GGA-PBEsol gives rhombohedral CaIn2SnO6 (R3) (+0.75% biaxial strain parallel to (10-10)) a volume of 13.1 Å³ per atom.
PET-MAD-S 1.6 (machine-learned potential) gives tetragonal Ca8Zn3Ag (P422) a volume of 31.0 Å³ per atom.
r²SCAN gives Mg2In2O5 (R3m) a lattice constant a of 3.449 Å, a lattice constant c of 33.86 Å, a density of 5.115 g/cm³, a mean distance to the nearest neighbour of 2.017 Å, a shortest distance from Mg to its first shell of neighbours of 1.954 Å and a longest distance from Mg to its first shell of neighbours of 2.059 Å.
LDA predicts that orthorhombic CsNa2H3 (Immm) has a formation energy of -0.30 eV per atom.